Calculated properties

Formula & Symmetry & Method & Atomic volume [A^3/atom] \\
\hline
Si$_{2}$Se$_{3}$ & P-1 & r2SCAN+rVV10 & 28.9 \\
Y$_{2}$CoTi$_{2}$N$_{5}$ & Cm & DFT-r2SCAN & 11.4 \\
ScTiPt$_{2}$ & P-1 & DFT-r2SCAN & 17.2 \\
CaAlO$_{2}$ & P1 & DFT-r2SCAN & 12.7 \\
ZnZrO$_{3}$ & Pc & DFT-r2SCAN & 11.6 \\
Ru2AgGe & P63/mmc & DFT-r2SCAN & 14.8 \\
YAu$_{4}$P$_{2}$F & Pm & r2SCAN+rVV10 & 18.0 \\
DyV$_{8}$O$_{12}$ & C2/c & r2SCAN+U & 11.3 \\
Bi$_{3}$NbO$_{5}$ & P-1 & r2SCAN+rVV10 & 17.1 \\
Li3FeN2 & Ibam & DFT (LDA) & 8.3 \\
Hf$_{3}$O$_{4}$H$_{4}$ & P2$_{1}$/m & DFT-r2SCAN & 8.9 \\
FePtAl$_{2}$ & Fm-3m & DFT-r2SCAN & 13.2 \\